Task: estimate the HSE06+D3(BJ)//r2SCAN+rVV10 result for Co2 cluster adsorbed on monolayer WSe2 (lowest form found, unreacted with the surface) (remark: the same calculation in r2SCAN+rVV10 missed its lab check; rests on an intact structure that is metastable against reacting with the surface).
Answer: energy per atom to break the cluster up completely into isolated adatoms on the surface 0.52 eV, energy to remove one atom from the cluster as an isolated adatom 1.05 eV and energy released per atom on forming the adsorbed cluster from free gas-phase atoms (positive if exothermic) 1.40 eV

Q: What does HSE06+D3(BJ)//r2SCAN+rVV10 give for a cluster of 4 Sn atoms on adsorbate-free Si(100) in the p(2×2) buckled-dimer reconstruction (lowest form found, unreacted with the surface) (remark: the same calculation in r2SCAN+rVV10 missed its lab check; may include a change of the surface itself; the program warned about an electronic state; the flat form isn't level)?
A: The energy per atom to break the cluster up completely into isolated adatoms on the surface is 0.35 eV.

Task: estimate the GGA-PBEsol result for adsorbed Al cluster of size n = 2 on Rh(111) (lowest form found, unreacted with the surface) (remark: the same calculation in r2SCAN+rVV10 missed its lab check).
Answer: energy per atom to break the cluster up completely into isolated adatoms on the surface 0.03 eV, energy to remove one atom from the cluster as an isolated adatom 0.07 eV, formation energy per atom relative to the bulk metal -0.98 eV and energy released per atom on forming the adsorbed cluster from free gas-phase atoms (positive if exothermic) 4.79 eV

Task: estimate the r2SCAN+rVV10 result for 3-atom Ta cluster supported on α-cristobalite SiO2(101) with a single-silanol density of 4.9 nm⁻² (lowest form found, unreacted with the surface) (remark: this method missed its lab check; may include a change of the surface itself; a much lower form may have been missed; rests on an intact structure that is metastable against reacting with the surface).
Answer: energy per atom to break the cluster up completely into isolated adatoms on the surface 2.86 eV, energy to remove one atom from the cluster as an isolated adatom 4.65 eV, formation energy per atom relative to the bulk metal 4.23 eV and energy released per atom on forming the adsorbed cluster from free gas-phase atoms (positive if exothermic) 4.08 eV

Q: What does rev-vdW-DF2 give for a cluster of 3 Zn atoms on the bare monoclinic HfO2(-111) surface (lowest form found, unreacted with the surface) (remark: the same calculation in r2SCAN+rVV10 missed its lab check)?
A: The energy per atom to break the cluster up completely into isolated adatoms on the surface is 0.11 eV, the energy to remove one atom from the cluster as an isolated adatom is 0.27 eV, the formation energy per atom relative to the bulk metal is 0.74 eV and the energy released per atom on forming the adsorbed cluster from free gas-phase atoms (positive if exothermic) is 0.37 eV.

Task: estimate the GGA-PBEsol result for Ru_4 cluster on the clean α-Al2O3(0001) surface (lowest form found, unreacted with the surface) (remark: the same calculation in r2SCAN+rVV10 missed its lab check; the flat form isn't level).
Answer: energy per atom to break the cluster up completely into isolated adatoms on the surface 2.53 eV, energy to remove one atom from the cluster as an isolated adatom 3.95 eV, formation energy per atom relative to the bulk metal 3.03 eV, energy released per atom on forming the adsorbed cluster from free gas-phase atoms (positive if exothermic) 4.74 eV and splitting energy into 2-atom + 2-atom adsorbed clusters 3.59 eV

Task: estimate the GGA-PBEsol result for adsorbed Ti cluster of size n = 2 on Ru(0001) (lowest form found, unreacted with the surface) (remark: the same calculation in r2SCAN+rVV10 missed its lab check).
Answer: energy per atom to break the cluster up completely into isolated adatoms on the surface -0.07 eV, energy to remove one atom from the cluster as an isolated adatom -0.13 eV, formation energy per atom relative to the bulk metal -0.85 eV and energy released per atom on forming the adsorbed cluster from free gas-phase atoms (positive if exothermic) 6.67 eV

Q: What does GGA-PBEsol give for a 4-atom Cu cluster on β-Si3N4(0001) with 6.0 Si-H and 6.0 NH per nm² (lowest form found, unreacted with the surface) (remark: the same calculation in r2SCAN+rVV10 missed its lab check; rests on an intact structure that is metastable against reacting with the surface)?
A: The energy per atom to break the cluster up completely into isolated adatoms on the surface is 1.31 eV, the energy to remove one atom from the cluster as an isolated adatom is 2.07 eV, the formation energy per atom relative to the bulk metal is 1.83 eV, the energy released per atom on forming the adsorbed cluster from free gas-phase atoms (positive if exothermic) is 2.25 eV and the splitting energy into 2-atom + 2-atom adsorbed clusters is 0.90 eV.

Task: estimate the r2SCAN+rVV10 result for a cluster of 2 Ir atoms on adsorbate-free Ge(100) in the p(2×2) buckled-dimer reconstruction (lowest form found, including any reaction with the surface) (remark: this method missed its lab check; may include a change of the surface itself; an atom lies within the surface; it reacts with the surface, and a lower structure may well be missing).
Answer: energy per atom to break the cluster up completely into isolated adatoms on the surface 1.17 eV, formation energy per atom relative to the bulk metal 0.72 eV and energy released per atom on forming the adsorbed cluster from free gas-phase atoms (positive if exothermic) 6.85 eV

Q: What does RPBE give for a 6-atom In cluster on bare TiN(100) (lowest form found, unreacted with the surface) (remark: the same calculation in r2SCAN+rVV10 missed its lab check; a larger cell may hold a lower, longer shape)?
A: The energy per atom to break the cluster up completely into isolated adatoms on the surface is 0.52 eV, the energy to remove one atom from the cluster as an isolated adatom is 0.44 eV, the energy released per atom on forming the adsorbed cluster from free gas-phase atoms (positive if exothermic) is 1.64 eV, the splitting energy into 4-atom + 2-atom adsorbed clusters is 0.13 eV and the splitting energy into 3-atom + 3-atom adsorbed clusters is 0.49 eV.

Task: estimate the GGA-PBEsol result for a 2-atom Ag cluster on bare WC(0001), ending in W (lowest form found, unreacted with the surface) (remark: the same calculation in r2SCAN+rVV10 missed its lab check).
Answer: energy per atom to break the cluster up completely into isolated adatoms on the surface -0.02 eV, energy to remove one atom from the cluster as an isolated adatom -0.03 eV, formation energy per atom relative to the bulk metal 0.08 eV and energy released per atom on forming the adsorbed cluster from free gas-phase atoms (positive if exothermic) 3.01 eV

Task: estimate the HSE06+D3(BJ)//r2SCAN+rVV10 result for Ir2 cluster adsorbed on monolayer MoS2 (lowest form found, unreacted with the surface) (remark: the same calculation in r2SCAN+rVV10 missed its lab check; rests on an intact structure that is metastable against reacting with the surface).
Answer: energy per atom to break the cluster up completely into isolated adatoms on the surface 0.57 eV, energy to remove one atom from the cluster as an isolated adatom 1.14 eV and energy released per atom on forming the adsorbed cluster from free gas-phase atoms (positive if exothermic) 3.66 eV

Task: estimate the GGA-PBEsol result for adsorbed W cluster of size n = 4 on Cu(100) (lowest form found, unreacted with the surface) (remark: the same calculation in r2SCAN+rVV10 missed its lab check).
Answer: energy per atom to break the cluster up completely into isolated adatoms on the surface 2.62 eV, energy to remove one atom from the cluster as an isolated adatom 3.71 eV, formation energy per atom relative to the bulk metal 2.37 eV, energy released per atom on forming the adsorbed cluster from free gas-phase atoms (positive if exothermic) 6.78 eV and splitting energy into 2-atom + 2-atom adsorbed clusters 3.33 eV

Task: estimate the GGA-PBEsol result for a supported Rh_5 cluster on bare TiC(100) (lowest form found, unreacted with the surface) (remark: the same calculation in r2SCAN+rVV10 missed its lab check; a larger cell may hold a lower, longer shape; rests on an intact structure that is metastable against reacting with the surface).
Answer: energy per atom to break the cluster up completely into isolated adatoms on the surface 0.65 eV, energy to remove one atom from the cluster as an isolated adatom 0.85 eV, formation energy per atom relative to the bulk metal 0.96 eV, energy released per atom on forming the adsorbed cluster from free gas-phase atoms (positive if exothermic) 5.72 eV and splitting energy into 3-atom + 2-atom adsorbed clusters 1.01 eV

Q: What does RPBE give for W_3 on bare CoSi2(111) terminated by a Si-Co-Si trilayer (lowest form found, unreacted with the surface) (remark: the same calculation in r2SCAN+rVV10 missed its lab check; rests on an intact structure that is metastable against reacting with the surface)?
A: The energy per atom to break the cluster up completely into isolated adatoms on the surface is -0.73 eV, the formation energy per atom relative to the bulk metal is 1.52 eV and the energy released per atom on forming the adsorbed cluster from free gas-phase atoms (positive if exothermic) is 6.14 eV.

Task: estimate the r2SCAN+rVV10 result for adsorbed Ta cluster of size n = 4 on Al(111) (lowest form found, unreacted with the surface) (remark: this method missed its lab check; rests on an intact structure that is metastable against reacting with the surface).
Answer: energy per atom to break the cluster up completely into isolated adatoms on the surface 1.88 eV, energy to remove one atom from the cluster as an isolated adatom 2.07 eV, formation energy per atom relative to the bulk metal 2.12 eV and energy released per atom on forming the adsorbed cluster from free gas-phase atoms (positive if exothermic) 6.18 eV